Computed values

Task: estimate the HSE result for P on Si's site next to a vacancy of Si in 3C-SiC (F-43m) (3C polytype, charge 0, spin 3/2, about Cs symmetry, nucleus: Si with 4 C at 1.84 to 1.90 Å, 3.72 Å from the atom with the most spin, mean of 2 alike) (remark: the isotropic part lacks core polarization).
Answer: principal ²⁹Si hyperfine value (smallest in size) 9.25 MHz, principal ²⁹Si hyperfine value (middle in size) 9.55 MHz and principal ²⁹Si hyperfine value (largest in size) 9.91 MHz

Task: estimate the HSE result for the N_O–Li_i pair in α-quartz silica (charge -1, spin 1/2, about C1 symmetry, nucleus: Si with 4 O at 1.60 to 1.62 Å, 3.14 Å from the atom with the most spin) (remark: this charge is never the stable one; the isotropic part lacks core polarization).
Answer: principal ²⁹Si hyperfine value (smallest in size) -27.8 MHz, principal ²⁹Si hyperfine value (middle in size) -27.9 MHz and principal ²⁹Si hyperfine value (largest in size) -31.8 MHz

Task: estimate the HSE result for Fe_Si in zinc-blende GeSi (an ordered alloy, charge 0, spin 2, about C3v symmetry, nucleus: Si with 4 Ge at 2.40 to 2.42 Å, 3.88 Å from the atom with the most spin, mean of 3 alike) (remark: the isotropic part lacks core polarization).
Answer: principal ²⁹Si hyperfine value (smallest in size) -2.85 MHz, principal ²⁹Si hyperfine value (middle in size) -2.92 MHz and principal ²⁹Si hyperfine value (largest in size) -3.16 MHz

Q: What does HSE give for Ge on Si's site next to Te on Si's site in diamond cubic Si (Fd-3m) (charge +1, spin 1/2, about C3v symmetry, nucleus: Si with 4 Si at 2.35 to 2.36 Å, 5.73 Å from the atom with the most spin, mean of 3 alike) (remark: probably depends on the cell's size; sensitive to the k-mesh; the isotropic part lacks core polarization)?
A: The principal ²⁹Si hyperfine value (smallest in size) is -17.8 MHz, the principal ²⁹Si hyperfine value (middle in size) is -17.9 MHz and the principal ²⁹Si hyperfine value (largest in size) is -18.7 MHz.

Q: What does HSE give for Nb_Si in beta-silicon nitride (charge -1, spin 1, about Cs symmetry, nucleus: Si with 4 N at 1.67 to 1.78 Å, 2.84 Å from the atom with the most spin) (remark: the isotropic part lacks core polarization)?
A: The principal ²⁹Si hyperfine value (smallest in size) is -16.6 MHz, the principal ²⁹Si hyperfine value (middle in size) is -17.4 MHz and the principal ²⁹Si hyperfine value (largest in size) is -18.3 MHz.

Task: estimate the HSE result for V_Si in hafnon (hafnium silicate) (charge +2, spin 2, about Cs symmetry, nucleus: Si with 5 O at 1.65 to 1.86 Å, part of the defect, 3.28 Å from the atom with the most spin) (remark: a lower, rearranged state exists; the state is in doubt; the isotropic part lacks core polarization).
Answer: principal ²⁹Si hyperfine value (smallest in size) 9.98 MHz, principal ²⁹Si hyperfine value (middle in size) 10.3 MHz and principal ²⁹Si hyperfine value (largest in size) 10.4 MHz

Q: What does HSE give for the V_O–H_i pair in zirconium silicate (I41/amd) (charge 0, spin 1/2, about Cs symmetry, nucleus: Si with 1 H at 1.47 Å and 3 O at 1.61 to 1.62 Å, 3.2 Å from the atom with the most spin) (remark: this charge is never the stable one; the isotropic part lacks core polarization)?
A: The principal ²⁹Si hyperfine value (smallest in size) is -220 MHz, the principal ²⁹Si hyperfine value (middle in size) is -221 MHz and the principal ²⁹Si hyperfine value (largest in size) is -238 MHz.